Crystal & Space group & Case & Method & Remark & Result & lab value \\
\hline
rhombohedral MnTi$_{3}$Ta$_{2}$ & #166 & - & AM05 & - & DOS within ~0.2 eV of E$_{F}$ 0.865 states/eV per atom & - \\
tetragonal RuTi$_{2}$Zr & #123 & - & HISS & - & calculated band gap 0.0 eV & - \\
rhombohedral Zn$_{4}$MgS$_{4}$Se & #160 & (0001) plane strained biaxially by +3% & GGA-PBEsol & - & minimum optical phonon frequency ω$_{min}$ at the Γ point (imaginary modes negative) 42.33 1/cm; ε$_{∞}$ (isotropic average) 5.939; n$_{avg}$ (long-wavelength limit, mean over directions) 2.437; birefringence Δn (n$_{e}$ − n$_{o}$) -0.067 & - \\
Sn3SiGe4 & Amm2 & +1% biaxial strain in the (100) plane & r²SCAN-L & - & calculated band gap 0.0 eV & - \\
orthorhombic AlNiCoTi & #47 & - & PBEsol+DMFT & - & largest long-lived d-shell local moment in the paramagnetic state 0.205 μ_B; largest equal-time local magnetic moment of any d shell 1.612 μ_B; QP mass enhancement 1.318 & - \\
ZrHfS3Te & P3m1 & -1% biaxial strain in the (0001) plane & DFT-LDA & - & calculated band gap 0.0 eV & - \\
double perovskite HoBa$_{2}$SbO$_{6}$ & - & - & GGA-PBEsol & not the ground state & highest spin moment of any atom 3.834 μ_B & - \\
tetragonal Al$_{3}$Cr$_{8}$B & #89 & - & HSE & - & DOS within ~0.4 eV of E$_{F}$ 0.536 states/eV per atom & - \\
orthorhombic ordered Na$_{2}$Se$_{0.5}$S$_{0.5}$ & #59 & periodic 2/2 multilayer & GGA-PBEsol & - & ΔE$_{f}$ -1.0 eV/atom & - \\
orthorhombic SnAgCuY$_{2}$ & #38 & under 4 GPa & r²SCAN & - & DOS within ~0.2 eV of E$_{F}$ 0.663 states/eV per atom & - \\
cubic Co$_{3}$Ge & #221 & - & HLE17 & - & net magnetic moment μ 1.2 μB/atom & - \\
tetragonal Ag$_{2}$PdCa$_{3}$ & #123 & - & HSE & - & calculated band gap 0.0 eV & - \\
NbW4Mo & C2/m & - & HSE & - & Debye temperature from elastic constants 396.6 K & - \\
tetragonal Sr$_{2}$Ca$_{2}$SbBiO & #107 & uniaxial [001] strain of -2% & BLYP & - & elastic strain energy 2.355 meV atom⁻¹; uniaxial stress (tension positive) -1.264 GPa & - \\
Cd3AsClI2 & Pm & on the lattice of Cd3SbClI2 & GGA-PBEsol & - & minimum optical phonon frequency ω$_{min}$ at the Γ point (imaginary modes negative) 26.45 1/cm & - \\
monoclinic Mg$_{2}$Si$_{2}$PSbAs$_{2}$ & #5 & (001) plane strained biaxially by +1.5% & DD-RSH-CAM & - & calculated minimum direct energy gap 1.625 eV & - \\
VCoGe & P63/mmc & -0.8% biaxial strain in the (0001) plane & WC & doubtful: the average over energy may be far from the value at the Fermi level itself, and can even change the other way & DOS within ~0.2 eV of E$_{F}$ 1.060 states/eV per atom & - \\
orthorhombic SiC & #44 & - & r²SCAN & - & minimum optical phonon frequency ω$_{min}$ at the Γ point (imaginary modes negative) 268.5 1/cm; mean phonon thermal conductivity κ$_{ph}$ at a temperature of 300 K 223.5 W m-1 K-1; Tr(κ$_{L}$)/3 at 300 K with zero isotopic mass variance 244.2 W m-1 K-1 & SiC (4H, P63mc): thermal conductivity = 5 W/(cm K) \\
monoclinic Bi$_{2}$Au$_{2}$K$_{3}$Cs & #6 & - & r²SCAN & doubtful & hole eff. mass (directional harmonic avg.) 1.945 m₀ & - \\
monoclinic FrBrCl & #12 & - & GGA-PBEsol & - & ΔE$_{f}$ -1.4 eV/atom & - \\
trigonal CoCu$_{2}$ & #164 & - & HSE12 & doubtful & minimum optical phonon frequency ω$_{min}$ at the Γ point (imaginary modes negative) 65.43 1/cm & - \\
MgAl2Ge2 & P-3m1 & - & GGA-PBEsol & - & minimum optical phonon frequency ω$_{min}$ at the Γ point (imaginary modes negative) 92.68 1/cm & - \\
CuCN2 & P21/c & - & rVV10 & - & mean bond length between the Cu site and its 2 nearest neighbours 2.081 Å & - \\
tetragonal Ca$_{2}$SeH$_{2}$ & #139 & cell parameters taken from Sr$_{2}$SeH$_{2}$ & HSE & - & minimum optical phonon frequency ω$_{min}$ at the Γ point (imaginary modes negative) 17.06 1/cm & - \\